First-principles data

The reaction AlCl3(py)* + 3 H* (on O) → Al vacancy holding 3 H + AlCl3(py)(g) (py = pyridine) at a top Al atom (originally bonded to 3 O) on unmodified α-Al2O3(0001) surface (1.37 nm² supercell) was studied in RPBE//r2SCAN+rVV10 (remark: not checked against measurements; a state may be metastable), where its ΔE_des of the etch product equals 1.04 eV. Mn substituting for Sc at the Al3Sc(111)/Ti-terminated TiN(111) coincidence interface (1 solute per 0.87 nm², 1:4 surface unit cell match, twist angle 0°, TiN strain -3.4% and -3.4%) was studied in PBEsol (remark: the same calculation in r2SCAN missed its lab check; an idealized interface, with no sites tried inside the TiN; the conductor would break within itself first), where its Rice-Wang change in work of separation per solute atom, solute on the Al3Sc fracture surface (negative if embrittling) equals 0.22 eV. Within r2SCAN+rVV10, a free-standing (001) film of 6 cation layers cut from polar orthorhombic (Pca21) HfO2 (polar axis c, with 1 HF taken up on each face per 26 Å² cell, faces named by its polarization as cut) (remark: not checked against measurements; the film left that phase as it relaxed, and what it became depends on the search; sensitive to the arrangement of H; the k-mesh can miss a band edge) is found to have an ionization energy (IE) at the face with negative polarization charge of 7.76 eV and a depth of the conduction band minimum below the vacuum level of the negative polar face of 3.09 eV. Within r²SCAN, an O atom (bonded to 2 In and 2 Ga; to 1 In and 2 Ga without the defect; 2.97 Å from the defect) at an O vacancy (charge 0; the missing O was bonded to 3 In and 1 Ga; nearest metals Ga at 1.6 Å, In at 2.0 Å, In at 2.3 Å, In at 2.7 Å and Ga at 3.4 Å) in amorphous indium-gallium oxide (3:1 In:Ga) (remark: such values missed their lab check; a learned potential made the glass; it may ionize in a larger cell) is found to have an oxygen-17 quadrupolar coupling C_Q of 4.62 MHz and an asymmetry ηQ of the quadrupole coupling tensor of 0.70.